Formula; Symmetry; Theory; Result; observed
InWO; P-1; r²SCAN; "crystallographic density Dx 9.72 g/cm3; E_coh 5.39 eV per atom; N(EF) 0.291 per eV per atom"; -
MgSiO3; Pmma; HSE; computed min. direct gap 6.59 eV; MgSiO3 (enstatite, Pbca): band gap = 8.8 eV (300 K, normal-incidence specular reflectance)